HSE06 gives tetragonal Mo2N a site-resolved spin magnetic moment of Mo of 0.00 Bohr magnetons. PBE+D3 predicts that F5 Mo1 [C2/m] (remark: D3 may have made this false) has a site-resolved spin magnetic moment of Mo of 0.44 Bohr magnetons.